Computed values

PBEsol run on α-cristobalite SiO2(101) surface with 4.9 single silanol groups per nm², band of the C-C stretch of CH3 bonded to C (one mode per cell) at the reacting site after the step O-SiMe3* + ZnEt2 → O-ZnEt* + SiMe3Et (earlier: SiMe3(NMe2) binds at O-H and loses NMe2 as HNMe2), 1.6 nm² per periodic cell (remark: not checked against measurements; the product may have lower forms) finished: out-of-plane IR intensity per cell = 0.1 km/mol